Computed values

indium gallium aluminum antimonide InGaAlSb3 (Imm2)
functional: r²SCAN+SOC
VB split-off energy: 0.70 eV
SOC-induced valence-band spin splitting: 0.00 meV
spin-splitting energy ΔE (CB): 1 meV
spin-splitting coefficient αCB: 0.22 eV Å

magnesium zinc sulfide MgZn3S4 (I-42m)
functional: r²SCAN+SOC
VB split-off energy: 0.060 eV
SOC-induced valence-band spin splitting: 0.00 meV
spin-splitting energy ΔE (CB): 0.00 meV